Calculated properties

r2SCAN+rVV10 gives BiSe$_{2}$Tl (R$\bar{3}$m, #166) a formation energy of -0.4 eV per atom.

DFT-r2SCAN gives B$_{2}$BaBe$_{2}$O$_{6}$ (Fddd, #70) a formation energy of -3.0 eV per atom.

DFT-PBEsol gives CaRu2 (P63/mmc) a formation energy of 0.1 eV per atom.

r2SCAN+rVV10 gives AgCN (R3m) a formation energy of 0.5 eV per atom. In the lab, AgCN (R3m) shows a formation enthalpy of 146 kJ/mol, or 0.5044 eV/atom (298 K).